Relaxed structures from a DFT study of randomly placed Ag atoms on Al sites in CuAl2 (I4/mcm); 11.9 per 100 lattice sites, or 18% of the Al sites

They can include metastable forms, forms that only their symmetry keeps from distorting, and reference structures, such as a clean host or a free molecule. Many lattices were held, and may come from another functional. Learned potentials proposed many of the starting structures, and made any amorphous part.

A periodic cell (25 Ag, 115 Al and 70 Cu atoms), relaxed in PBEsol with the lattice free:
210
Lattice="-12.0884 -5.992 4.6718 -6.1413 12.1688 -4.6827 -3.0171 -9.1791 -11.9051" pbc="T T T"
Cu -9.151 2.925 -15.385
Ag -8.256 -0.861 -14.208
Al -10.172 0.946 -14.217
Cu -9.137 -3.08 -13.059
Cu -12.182 -0.016 -13.053
Cu -9.084 2.822 -13.025
Al -11.165 -4.089 -11.964
Ag -14.425 -5.227 -11.871
Al -8.192 -5.157 -11.9
Al -5.138 -3.999 -11.885
Ag -17.409 -3.806 -11.907
Al -13.062 -2.089 -11.871
Al -7.086 -2.083 -11.929
Al -19.347 -1.97 -11.884
Ag -16.099 -0.745 -11.903
Al -14.174 1.081 -11.853
Al -11.192 2.089 -11.859
Ag -9.904 5.182 -11.911
Ag -3.966 -7.027 -11.833
Al -10.158 -1.077 -11.789
Al -8.17 0.807 -11.837
Cu -9.176 -9.126 -10.735
Cu -18.073 -6.134 -10.741
Cu -12.1 -6.114 -10.721
Cu -6.12 -5.976 -10.707
Cu -9.08 -3.103 -10.703
Cu -15.127 -2.923 -10.703
Cu -6.08 -0.052 -10.663
Cu -12.179 0.074 -10.699
Cu -9.115 2.883 -10.659
Al -7.083 -10.196 -9.653
Ag -12.916 -9.93 -9.631
Al -8.078 -7.076 -9.618
Al -14.208 -6.999 -9.558
Al -16.114 -4.978 -9.598
Al -19.132 -4.033 -9.605
Al -17.246 -1.987 -9.582
Al -16.198 1.041 -9.59
Al -11.089 4.093 -9.559
Al -8.132 5.076 -9.562
Al -10.086 -11.193 -9.503
Al -17.274 -8.17 -9.538
Al -11.051 -8.084 -9.514
Al -3.982 -5.192 -9.51
Al -10.054 -5.129 -9.543
Al -13.196 -4.093 -9.525
Al -7.005 -3.977 -9.524
Ag -11.355 -2.197 -9.455
Al -5.087 -2.086 -9.47
Al -20.33 -1.028 -9.452
Al -8.176 -1.031 -9.513
Al -14.235 -0.882 -9.513
Al -10.093 0.911 -9.484
Al -7.028 2.042 -9.504
Al -13.044 2.211 -9.518
Ag -5.22 -8.303 -9.447
Cu -12.22 -12.214 -8.407
Cu -8.981 -9.074 -8.376
Cu -15.186 -9.038 -8.38
Cu -12.057 -6.097 -8.355
Cu -18.084 -6.022 -8.366
Cu -6.093 -6.004 -8.338
Cu -9.056 -3.144 -8.336
Cu -15.184 -2.917 -8.343
Cu -6.103 -0.071 -8.307
Cu -18.191 0.124 -8.344
Cu -12.238 0.142 -8.339
Cu -15.168 3.098 -8.325
Cu -9.104 3.052 -8.314
Cu -6.073 6.052 -8.269
Al -14.167 -11.084 -7.276
Ag -9.964 -0.844 -7.262
Ag -11.209 -10.034 -7.216
Al -13.083 -8.121 -7.185
Al -6.919 -8.105 -7.173
Al -16.118 -7.028 -7.171
Al -9.987 -7.043 -7.178
Al -17.188 -3.998 -7.179
Ag -19.044 -2.104 -7.165
Al -16.135 -0.883 -7.174
Al -14.23 1.047 -7.15
Al -17.254 2.178 -7.161
Al -11.186 2.182 -7.168
Al -8.197 7.03 -7.157
Ag -14.266 -5.148 -7.145
Al -8.108 -5.13 -7.145
Al -11.194 -3.956 -7.143
Al -5.064 -4.012 -7.148
Al -7.035 -2.121 -7.147
Al -13.098 -1.967 -7.097
Al -3.981 -0.915 -7.137
Al -8.096 1.009 -7.118
Ag -5.308 2.193 -7.092
Al -13.111 4.092 -7.116
Al -7.13 4.107 -7.1
Al -10.107 5.1 -7.097
Al -7.088 10.061 -7.083
Al -1.953 -5.032 -7.047
Cu -12.263 -12.158 -5.999
Cu -15.137 -9.073 -6.003
Cu -8.984 -9.046 -5.998
Cu -12.019 -6.132 -5.987
Cu -6.023 -6.034 -5.97
Cu -9.024 -3.104 -5.969
Cu -15.276 -2.952 -5.977
Cu -3.065 -2.981 -5.956
Cu -18.122 0.113 -5.966
Cu -12.155 0.232 -5.982
Cu -15.176 3.128 -5.956
Cu -6.114 -0.075 -5.932
Cu -9.075 3.018 -5.94
Cu -6.164 6.118 -5.905
Cu -12.199 6.196 -5.937
Cu -9.092 9.049 -5.896
Ag -11.123 -1.916 -4.876
Al -13.068 -10.046 -4.845
Al -11.107 -8.157 -4.814
Al -8.08 -6.984 -4.81
Al -14.162 -6.949 -4.817
Al -10.041 -5.09 -4.79
Al -3.9 -5.119 -4.796
Al -6.99 -4.006 -4.772
Ag -13.032 -3.9 -4.849
Al -5.103 -2.077 -4.758
Al -17.237 -1.984 -4.766
Al -8.167 -0.996 -4.76
Al -2.115 -0.935 -4.757
Ag -14.25 -0.835 -4.788
Al -10.076 0.991 -4.775
Al -4.056 1.007 -4.815
Al -16.133 1.067 -4.783
Al -13.146 2.16 -4.754
Ag -11.269 4.023 -4.775
Al -16.114 -5.026 -4.731
Ag -19.056 2.313 -4.721
Ag -5.241 3.866 -4.725
Al -17.172 4.152 -4.741
Al -14.222 5.182 -4.741
Al -10.103 7.014 -4.711
Al -7.108 8.09 -4.689
Al -7.115 1.976 -4.64
Al -8.155 5.048 -4.635
Cu -15.105 -9.048 -3.648
Cu -12.066 -6.093 -3.613
Cu -5.996 -6.056 -3.615
Cu -9.047 -3.082 -3.589
Cu -15.198 -2.966 -3.594
Cu -3.078 -2.992 -3.572
Cu -6.026 -0.063 -3.571
Cu -12.144 0.178 -3.569
Cu -9.168 3.034 -3.556
Cu -15.173 3.108 -3.571
Cu -2.995 2.97 -3.529
Cu -6.178 6.098 -3.522
Cu -12.213 6.195 -3.543
Cu -9.114 9.05 -3.507
Al -10 -6.992 -2.462
Al -14.121 -4.988 -2.508
Al -11.181 -3.964 -2.453
Al -13.081 -2.018 -2.498
Al -10.212 -1.095 -2.452
Al -13.053 -8.091 -2.446
Al -8.109 -5.104 -2.437
Al -5.064 -3.98 -2.41
Al -7.025 -2.079 -2.385
Ag -8.353 0.803 -2.385
Al -14.257 0.947 -2.418
Al -17.244 2.144 -2.397
Al -11.245 2.177 -2.374
Al -10.185 5.074 -2.355
Al -4.134 5.063 -2.437
Al -11.233 8.238 -2.365
Al -16.185 -0.98 -2.323
Al -3.992 -0.977 -2.326
Al -2.065 0.987 -2.279
Al -4.983 1.923 -2.318
Ag -6.89 3.767 -2.334
Al -13.154 4.165 -2.308
Al -16.146 5.144 -2.306
Al -8.219 6.995 -2.291
Al -14.233 7.112 -2.286
Cu -12.095 -6.027 -1.248
Cu -15.041 -2.991 -1.232
Cu -9.114 -3.04 -1.224
Cu -12.146 0.004 -1.215
Cu -6.114 -0.023 -1.203
Cu -15.131 2.975 -1.223
Cu -9.2 3.049 -1.179
Cu -3.086 3.158 -1.177
Cu -12.108 6.228 -1.182
Al -13.045 -3.959 -0.057
Al -7.061 -3.995 -0.054
Al -13.16 2.004 -0.051
Al -7.099 2.051 -0.108
Al -10.029 -5.098 -0.048
Ag -5.163 -2.152 -0.007
Al -1.984 -1.073 -0.018
Al -8.168 -0.965 -0.04
Al -14.218 -0.938 -0.044
Ag -3.829 0.822 0.026
Al -16.188 1.019 0.029
Al -10.084 0.992 -0.017
Ag -17.28 3.946 -0.038
Al -11.135 -2.008 0.053
Cu -12.108 -6.021 1.122
Cu -9.065 -3.077 1.141
Cu -12.193 0.07 1.158
Al -11.194 -3.943 2.292
Al -13.075 -1.985 2.359
Cu -12.102 -6.033 3.472

A periodic cell (25 Ag, 115 Al and 70 Cu atoms), relaxed in PBEsol with the lattice free:
210
Lattice="-3.0468 -3.0107 -11.805 -3.0723 -15.1985 2.4062 -15.2464 3.0103 2.364" pbc="T T T"
Cu -6.122 -6.063 -10.621
Cu -9.086 -3.098 -10.621
Cu -3.12 -3.082 -10.617
Al -8.195 -7.049 -9.452
Al -10.187 -5.114 -9.526
Al -7.075 -16.198 -9.394
Al -8.175 -13.091 -9.41
Al -10.111 -11.169 -9.421
Al -7.05 -10.031 -9.394
Ag -11.391 -8.286 -9.387
Al -5.174 -8.092 -9.416
Al -4.051 -5.111 -9.42
Al -13.246 -3.996 -9.432
Al -7.056 -3.999 -9.435
Ag -11.342 -2.189 -9.416
Al -5.134 -2.083 -9.424
Al -14.189 -1.044 -9.316
Cu -9.122 -3.197 -8.277
Cu -3.02 -3.046 -8.262
Cu -9.063 -15.151 -8.22
Cu -12.113 -12.125 -8.234
Cu -6.199 -12.143 -8.236
Cu -9.102 -9.145 -8.227
Cu -15.204 -9.038 -8.24
Cu -6.127 -6.054 -8.247
Cu -18.391 -5.999 -8.238
Cu -12.276 -6.019 -8.24
Cu -15.312 -3.069 -8.248
Ag -10.047 -0.963 -7.153
Al -7.014 -14.277 -7.067
Al -13.165 -14.239 -7.114
Al -16.313 -13.183 -7.065
Ag -20.45 -11.306 -7.131
Al -8.273 -11.275 -7.069
Ag -17.479 -9.889 -7.055
Al -13.165 -8.131 -7.065
Al -10.186 -7.083 -7.134
Al -8.234 -5.192 -7.088
Al -17.36 -3.974 -7.059
Al -11.184 -4.044 -7.094
Al -5.113 -3.993 -7.066
Ag -7.026 -2.117 -7.072
Al -16.217 -0.975 -7.089
Al -11.197 -16.216 -7.016
Ag -19.214 -14.361 -7.042
Al -10.216 -13.26 -7.036
Ag -14.452 -11.351 -7.031
Al -11.228 -10.076 -7.047
Ag -5.223 -10 -6.981
Al -7.087 -8.114 -7.039
Al -19.377 -8.027 -6.956
Al -4.097 -6.996 -6.973
Ag -16.201 -6.925 -6.974
Al -14.291 -5.075 -7.033
Ag -13.015 -2.15 -7.023
Cu -9.025 -15.2 -5.869
Cu -15.264 -15.053 -5.854
Cu -6.196 -12.264 -5.874
Cu -12.162 -12.141 -5.873
Cu -15.177 -9.083 -5.865
Cu -9.161 -9.126 -5.873
Cu -12.209 -6.056 -5.878
Cu -6.166 -6.007 -5.88
Cu -18.37 -5.921 -5.863
Cu -9.169 -3.162 -5.883
Cu -15.292 -3.04 -5.874
Cu -3.007 -3.033 -5.906
Cu -18.258 -12.184 -5.848
Al -16.255 -11.105 -4.77
Al -19.371 -10.153 -4.77
Al -13.176 -10.09 -4.758
Al -11.19 -1.977 -4.804
Al -8.079 -0.975 -4.797
Al -6.975 -16.152 -4.697
Al -5.091 -14.202 -4.686
Al -20.336 -13.187 -4.712
Al -14.223 -13.068 -4.688
Al -8.22 -13.136 -4.653
Al -10.137 -11.214 -4.665
Ag -3.943 -11.227 -4.682
Al -7.091 -10.166 -4.739
Ag -17.527 -8.27 -4.683
Ag -5.254 -8.275 -4.668
Al -11.234 -8.147 -4.715
Al -14.304 -7.051 -4.689
Al -8.219 -7.023 -4.693
Al -16.221 -5.129 -4.716
Al -10.154 -5.128 -4.674
Al -7.073 -3.955 -4.697
Al -13.133 -3.926 -4.683
Al -17.346 -2.106 -4.698
Al -5.081 -2.115 -4.725
Al -14.18 -1.007 -4.713
Al -16.146 0.924 -4.729
Ag -11.157 -14.256 -4.566
Al -17.349 -14.25 -4.647
Al -4.098 -5.055 -4.637
Cu -2.96 -3.001 -3.551
Cu -8.95 -15.238 -3.48
Cu -15.233 -15.042 -3.484
Cu -18.287 -12.164 -3.502
Cu -6.13 -12.187 -3.504
Cu -12.245 -12.062 -3.501
Cu -15.197 -9.144 -3.511
Cu -9.139 -9.107 -3.523
Cu -2.947 -9.046 -3.502
Cu -12.228 -6.085 -3.523
Cu -6.205 -6.057 -3.518
Cu -18.223 -5.965 -3.506
Cu -15.291 -3.076 -3.523
Cu -9.176 -3.028 -3.545
Cu -12.129 0.082 -3.548
Al -17.316 -10.076 -2.355
Al -5.075 -10.073 -2.416
Al -16.284 -7.127 -2.407
Al -4.085 -7.022 -2.402
Al -14.345 -5.163 -2.361
Al -2.11 -5.113 -2.36
Ag -5.277 -3.815 -2.366
Ag -13.03 -2.191 -2.354
Al -16.173 -0.983 -2.36
Al -10.147 -0.983 -2.363
Al -14.257 0.956 -2.382
Al -5.11 -16.147 -2.317
Al -13.053 -14.215 -2.328
Al -7.021 -14.211 -2.294
Al -16.216 -13.072 -2.312
Ag -9.945 -12.974 -2.255
Al -3.968 -13.032 -2.333
Al -14.291 -11.175 -2.346
Al -8.103 -11.124 -2.308
Al -11.2 -10.083 -2.32
Al -13.167 -8.194 -2.332
Al -7.044 -8.177 -2.347
Al -10.129 -7.025 -2.338
Al -8.212 -5.09 -2.324
Al -11.186 -4.094 -2.273
Al -17.368 -3.967 -2.32
Al -7.2 -1.971 -2.304
Al -3.949 -0.958 -2.343
Cu -15.26 -9.125 -1.154
Cu -9.14 -9.102 -1.164
Cu -3.115 -9.033 -1.16
Cu -12.302 -6.139 -1.166
Cu -6.136 -6.093 -1.159
Cu -15.301 -3.091 -1.153
Cu -9.19 -3.034 -1.176
Cu -2.988 -3.031 -1.185
Cu -6.029 -0.071 -1.19
Cu -12.185 0.071 -1.181
Cu -9.038 -15.272 -1.136
Cu -18.295 -12.152 -1.141
Cu -12.249 -12.063 -1.141
Cu -6.057 -12.112 -1.146
Al -4.07 -5.078 -0.065
Al -14.235 -1.021 -0.062
Ag -11.314 -14.344 -0.048
Al -5.134 -14.197 0.005
Al -14.278 -13.077 0.013
Al -16.242 -11.176 0.034
Al -3.955 -11.129 0.01
Al -11.237 -8.157 0.015
Al -5.17 -8.147 0.009
Al -14.327 -7.079 0.032
Al -8.123 -7.066 0.025
Al -2.11 -7 0.018
Ag -10.045 -5.281 0.025
Al -13.205 -4.046 0.026
Al -0.973 -3.971 0.01
Al -11.279 -2.088 -0.002
Al -5.149 -2.139 -0.014
Al -2.103 -0.999 0
Ag -8.331 -0.806 -0.01
Al -16.148 0.908 -0.022
Al -10.211 1.034 0.006
Al -8.18 -13.137 0.07
Al -10.144 -11.204 0.09
Al -13.16 -10.06 0.051
Al -7.098 -10.108 0.115
Al -17.283 -8.098 0.099
Al -16.212 -5.129 0.057
Al -7.164 -4.05 0.094
Cu -12.274 -12.16 1.217
Cu -18.305 -12.14 1.217
Cu -5.995 -12.104 1.199
Cu -15.216 -9.184 1.199
Cu -9.116 -9.064 1.192
Cu -3.103 -9.012 1.205
Cu -12.287 -6.116 1.205
Cu -6.055 -6.106 1.206
Cu -15.261 -3.042 1.205
Cu -9.235 -3.007 1.197
Cu -12.234 -0.007 1.186
Al -11.252 -4.028 2.308
Ag -6.989 -14.255 2.394
Al -10.319 -13.337 2.4
Al -16.276 -13.132 2.427
Ag -8.399 -11.466 2.372
Al -14.328 -11.245 2.366
Al -17.299 -10.096 2.431
Ag -11.311 -9.967 2.382
Ag -16.093 -6.914 2.369
Al -13.212 -2.09 2.372
Al -14.29 0.934 2.361
Al -13.259 -8.069 2.478
Al -10.245 -7.157 2.452
Al -14.23 -5.032 2.494
Cu -18.386 -12.231 3.572
Cu -12.294 -12.174 3.587
Cu -15.192 -9.197 3.557

A periodic cell (25 Ag, 115 Al and 70 Cu atoms), relaxed in PBEsol with the lattice free:
210
Lattice="12.1317 -6.0354 -0.0327 -3.1296 -9.1818 11.8781 -3.0399 -9.1326 -11.8176" pbc="T T T"
Cu -2.99 -9.208 -10.623
Al 7.016 -14.199 -9.562
Al 3.954 -13.104 -9.482
Al 2.013 -11.179 -9.436
Al -0.938 -10.107 -9.426
Cu 2.985 -15.208 -8.275
Cu 8.941 -15.134 -8.312
Cu 0.009 -12.374 -8.302
Cu 6.051 -12.205 -8.284
Cu 2.961 -9.002 -8.3
Ag -2.015 -11.187 -7.18
Al 3.932 -11.086 -7.206
Al 6.953 -16.164 -7.088
Al -1.02 -14.353 -7.068
Al 5.022 -14.224 -7.077
Al 2.049 -13.119 -7.094
Ag 0.915 -10.208 -7.074
Al 6.958 -10.099 -7.073
Ag -0.959 -8.198 -7.137
Al 8.055 -13.135 -7.037
Cu 5.992 -18.287 -5.903
Cu 8.985 -15.299 -5.922
Cu 2.913 -15.176 -5.908
Cu -0.055 -12.363 -5.878
Cu 5.826 -12.106 -5.934
Cu 3.002 -9.042 -5.909
Cu 0.068 -5.987 -5.92
Al 6.986 -20.35 -4.783
Ag 8.06 -11.243 -4.772
Al -1.015 -10.192 -4.776
Al 0.851 -8.164 -4.757
Ag -2.08 -7.095 -4.771
Al -0.963 -3.986 -4.753
Al 8.002 -17.27 -4.652
Al -1.036 -16.271 -4.659
Ag 5.146 -16.086 -4.727
Al 0.862 -14.328 -4.689
Ag 7.053 -14.099 -4.666
Al -2.187 -13.198 -4.713
Al 3.821 -13.056 -4.747
Al 1.895 -11.13 -4.677
Al 5.006 -10.026 -4.739
Al 7.047 -8.152 -4.676
Al 4.014 -7.058 -4.667
Al 1.957 -17.251 -4.635
Cu 9.182 -9.093 -3.579
Cu 5.978 -18.361 -3.53
Cu -3.123 -15.285 -3.494
Cu 2.973 -15.108 -3.54
Cu -0.136 -12.285 -3.52
Cu 5.846 -12.068 -3.536
Cu -2.991 -9.255 -3.507
Cu 2.939 -9.106 -3.549
Cu 0.034 -6.03 -3.543
Al 3.935 -17.207 -2.415
Al 5.025 -14.139 -2.397
Al 1.983 -13.102 -2.357
Al 8.095 -13.121 -2.405
Al 10.044 -11.189 -2.41
Al 7.151 -10.172 -2.403
Ag 5.268 -8.309 -2.382
Al -1.061 -8.059 -2.404
Al 11.155 -8.081 -2.401
Al 1.991 -7.108 -2.35
Ag 8.352 -6.857 -2.382
Ag 3.905 -5.219 -2.417
Al 0.915 -4.002 -2.365
Al 5.052 -20.343 -2.33
Al 1.989 -19.206 -2.341
Al -5.177 -16.257 -2.313
Ag 0.806 -16.107 -2.327
Ag 6.863 -16.038 -2.329
Al -1.111 -14.29 -2.301
Al -4.084 -13.172 -2.34
Al -2.134 -11.247 -2.316
Al 3.893 -11.138 -2.336
Ag 0.726 -10.013 -2.336
Al -2.083 -17.301 -2.246
Cu -0.099 -18.406 -1.153
Cu 5.944 -18.273 -1.162
Cu 3.067 -15.115 -1.171
Cu 6.04 -12.127 -1.177
Cu 9.138 -9.153 -1.187
Cu 2.994 -9.114 -1.16
Cu -0.041 -6.079 -1.162
Cu 6.079 -6.116 -1.17
Cu 2.924 -3.05 -1.188
Cu 2.987 -21.186 -1.135
Cu -3.177 -15.219 -1.132
Cu -0.114 -12.269 -1.138
Cu -3.001 -9.105 -1.138
Al 4.016 -7.07 -0.067
Al 5.081 -4.035 -0.075
Al 6.977 -20.23 0.043
Al -2.145 -19.354 -0.032
Ag 2.055 -17.357 0.001
Al 8.027 -17.208 -0.041
Ag -0.89 -16.091 0.048
Al 5.093 -16.124 0.005
Al 0.984 -14.251 0.032
Al 7.018 -14.223 -0.004
Al 3.943 -13.06 0.025
Al 1.987 -11.182 -0.036
Al -0.985 -10.127 0.036
Al 5.079 -10.072 0.028
Al 0.916 -8.19 0.014
Al 7.039 -8.162 -0.045
Al 10.073 -6.995 -0.018
Al 2.066 -5.15 -0.004
Al 8.131 -5.054 -0.02
Al -0.956 -4.018 0.043
Al 0.958 -2.102 0.015
Ag 5.17 -22.143 0.11
Al 0.848 -20.386 0.08
Al 3.923 -19.229 0.062
Al -4.05 -17.34 0.07
Al -2.204 -13.129 0.053
Al 8.079 -11.139 0.084
Al -2.129 -7.034 0.051
Cu 2.887 -21.324 1.228
Cu -0.2 -18.376 1.223
Cu 6 -18.213 1.211
Cu -3.17 -15.199 1.232
Cu 3.051 -15.123 1.201
Cu -0.056 -12.212 1.212
Cu 6.013 -12.228 1.18
Cu -3.065 -9.155 1.221
Cu 2.987 -9.139 1.191
Cu 9.144 -9.053 1.169
Cu -0.027 -6.109 1.197
Cu 6.069 -6.077 1.181
Cu 3.024 -3.068 1.172
Al 3.95 -17.221 2.312
Al 0.903 -16.263 2.282
Ag 6.862 -9.938 2.295
Al 8.13 -7.004 2.348
Al 3.99 -5.172 2.305
Al 4.997 -20.403 2.419
Ag 2.099 -19.077 2.432
Al -2.211 -17.288 2.354
Al 7.006 -16.188 2.418
Al -1.021 -14.297 2.379
Al 5.057 -14.245 2.442
Al -4.083 -13.123 2.441
Al 2.059 -13.119 2.416
Al 8.109 -13.116 2.418
Al -2.128 -11.237 2.407
Al 4.009 -11.184 2.433
Al 10.054 -11.131 2.41
Al 0.915 -10.129 2.352
Al -0.976 -8.2 2.377
Al 4.986 -8.104 2.363
Al 11.179 -8.125 2.375
Al 2.052 -7.063 2.365
Al 0.927 -4.043 2.388
Al -5.174 -16.28 2.468
Cu 6.082 -12.203 3.547
Cu 9.059 -9.026 3.533
Cu 5.881 -18.338 3.564
Cu 2.885 -15.279 3.551
Cu -3.099 -15.164 3.582
Cu -0.044 -12.208 3.568
Cu -2.993 -9.12 3.577
Cu 2.923 -9.118 3.555
Cu -0.002 -6.188 3.561
Al 8.064 -11.111 4.647
Ag 8.104 -17.338 4.727
Al 0.88 -14.287 4.749
Ag 5.184 -9.955 4.735
Al 0.885 -8.235 4.742
Al 6.892 -20.399 4.759
Al 1.921 -17.324 4.758
Al 4.872 -16.318 4.768
Al -1.079 -16.179 4.775
Ag 6.778 -14.517 4.755
Al -2.112 -13.16 4.766
Ag 3.865 -13.033 4.755
Al 1.961 -11.176 4.764
Al -0.997 -10.15 4.772
Al 7.047 -8.069 4.785
Al -2.097 -7.071 4.764
Al 3.961 -7.12 4.762
Ag -0.925 -4.014 4.782
Cu 5.918 -18.284 5.932
Cu 2.883 -15.295 5.925
Cu -0.06 -12.224 5.945
Cu 6.11 -12.152 5.928
Cu 2.919 -9.145 5.939
Cu -2.993 -9.138 5.963
Cu -0.013 -6.219 5.962
Al 8.094 -13.159 7.048
Al 6.964 -16.183 7.061
Al -1.025 -14.294 7.135
Al 5.005 -14.227 7.052
Al -2.176 -11.237 7.109
Al 3.967 -11.25 7.062
Al 6.944 -10.043 7.102
Al 1.998 -13.182 7.154
Al 0.925 -10.199 7.208
Al -0.975 -8.253 7.172
Cu 2.968 -15.278 8.269
Cu -0.225 -12.2 8.3
Cu 6.092 -12.106 8.278
Cu -3.109 -9.172 8.33
Cu 2.971 -9.222 8.292
Ag 4.089 -13.298 9.477
Ag 2.046 -11.476 9.451
Al -1.008 -10.111 9.523
Al 7.069 -14.096 9.553
Cu -3.073 -9.219 10.705
